{"formula": "tetragonal Mo1 O5 Th2", "sg": "I4/m, #87", "xc": "r2SCAN", "bulk elastic modulus [GPa]": 195}
{"formula": "cubic Ba2 In1 O6 V1", "sg": "Fm-3m, #225", "xc": "r2SCAN", "bulk elastic modulus [GPa]": 159}
{"formula": "monoclinic Ga3 Mg1 N12 Sb3 Zn5", "sg": "Pc, #7", "xc": "r2SCAN+rVV10", "bulk elastic modulus [GPa]": 163}
{"formula": "trigonal Ni6 O9 Sc2", "sg": "P-31m, #162", "xc": "r2SCAN+U", "bulk elastic modulus [GPa]": 178}
{"formula": "SnO(SO4)", "sg": "C2/c", "xc": "r2SCAN", "bulk elastic modulus [GPa]": 67}
{"formula": "orthorhombic Ca1 O6 Ta2", "sg": "Pbcn, #60", "xc": "r2SCAN", "bulk elastic modulus [GPa]": 115}
{"formula": "rhombohedral As3 La2 Na1 Pt3", "sg": "R-3c, #167", "xc": "r2SCAN", "bulk elastic modulus [GPa]": 96}
{"formula": "orthorhombic La3 Mn1 Si5", "sg": "Imma, #74", "xc": "r2SCAN", "bulk elastic modulus [GPa]": 82}